DFT results

- Si-doped, O-deficient polar orthorhombic Pca2_1 Hf$_{0.5}$Zr$_{0.5}$O$_2$ with Si on 6.25% of cation sites and uncompensated vacancies on 1.56% of O sites, σ = 0, Hf$_{15}$Zr$_{15}$Si$_2$O$_{63}$ SQS (one configuration), homogeneous P reversal through P4_2/nmc: DFT-LDA (remark: the same calculation in r2SCAN+rVV10 missed its lab check; the tetragonal structure is distorted; real films switch at far lower fields) intrinsic coercive field from the path's steepest slope (forward) 31.3 MV/cm, intrinsic coercive field from the path's steepest slope (backward) 6.0 MV/cm
- wurtzite Zn$_{0.67}$Mg$_{0.33}$O alloyed with Ca at 16.7% of the cation sites, zero external stress, single Zn$_{24}$Mg$_{16}$Ca$_8$O$_{48}$ SQS cell, concerted ferroelectric switching via layered hexagonal geometry: DFT-LDA (remark: the same calculation in r2SCAN+rVV10 missed its lab check; probably an upper bound; real films switch at far lower fields) intrinsic coercive field from the path's steepest slope (forward) 6.5 MV/cm, intrinsic coercive field from the path's steepest slope (backward) 7.3 MV/cm
- wurtzite AlN doped with Si (6.25% of cation sites), charge-compensated by cation vacancies (2.08% of cation sites), ε = -2% (biaxial), (0001) film, Al$_{44}$Si$_3$N$_{48}$ SQS supercell, collective wurtzite-to-wurtzite inversion via the layered-hexagonal geometry: DFT (PBEsol) (remark: the same calculation in r2SCAN+rVV10 missed its lab check; real films switch at far lower fields) intrinsic coercive field from the path's steepest slope (forward) 40.9 MV/cm, intrinsic coercive field from the path's steepest slope (backward) 41.2 MV/cm
- wurtzite AlN with 16.7% Ca and 16.7% Sn on the cation sublattice, zero external stress, single Al$_{32}$Ca$_8$Sn$_8$N$_{48}$ SQS cell, concerted ferroelectric switching via layered hexagonal geometry: r²SCAN+rVV10 (remark: this method missed its lab check; real films switch at far lower fields) intrinsic coercive field from the path's steepest slope (forward) 29.7 MV/cm, intrinsic coercive field from the path's steepest slope (backward) 27.5 MV/cm
- o-ZrO$_2$ (Pca2₁, polar) with 3.12% of O sites vacant and uncompensated, (001) film, biaxial strain of -2%, Zr$_{32}$O$_{62}$ cell, homogeneous reversal via Pbcm in which oxygen passes through the cation planes: r²SCAN+rVV10 (remark: this method missed its lab check; real films switch at far lower fields) intrinsic coercive field from the path's steepest slope (forward) 14.9 MV/cm, intrinsic coercive field from the path's steepest slope (backward) 14.7 MV/cm
- wurtzite AlN with Ga on 4.17% of the cation sites and Lu on 4.17% of the cation sites, stress-free, one quasi-random Al44Ga2Lu2N48 cell, uniform polarization reversal through the layered hexagonal structure: DFT (PBEsol) (remark: the same calculation in r2SCAN+rVV10 missed its lab check; real films switch at far lower fields) intrinsic coercive field from the path's steepest slope (forward) 26.6 MV/cm, intrinsic coercive field from the path's steepest slope (backward) 27.0 MV/cm
- B4-type AlN with 16.7% of its cation sites occupied by Y, columnar dopant ordering along the c axis, stress-free conditions, Al$_{40}$Y$_8$N$_{48}$ computational cell, concerted polarization reversal of the whole cell via the layered hexagonal geometry: DFT (r2SCAN) (remark: the same calculation in r2SCAN+rVV10 missed its lab check; real films switch at far lower fields) intrinsic coercive field from the path's steepest slope (forward) 34.3 MV/cm, intrinsic coercive field from the path's steepest slope (backward) 34.3 MV/cm
- polar orthorhombic (Pca21) HfO2 with La on 6.25% of the cation sites and compensating vacancies on 1.56% of the O sites, (111) film at -1% biaxial strain, one quasi-random Hf30La2O63 cell, uniform polarization reversal with oxygen crossing the cation planes, through Pbcm: DFT-LDA (remark: the same calculation in r2SCAN+rVV10 missed its lab check; real films switch at far lower fields) intrinsic coercive field from the path's steepest slope (forward) 18.1 MV/cm, intrinsic coercive field from the path's steepest slope (backward) 17.5 MV/cm